Computed values

sapphire (aluminum oxide), (Cl_O–Cl_O) defect complex, charge +1, spin 1/2, about C1 symmetry, nucleus: O with 4 Al at 1.84 to 1.97 Å, 2.63 Å from the atom with the most spin / HSE06 (remark: this charge is never the stable one) / oxygen-17 hyperfine interaction tensor eigenvalue closest to zero: -111 MHz / principal component of A(¹⁷O) with the second-largest magnitude: -111 MHz / ¹⁷O A-tensor eigenvalue of largest magnitude: -145 MHz / core correction A_1c to the ¹⁷O Fermi-contact hyperfine coupling: 7.37 MHz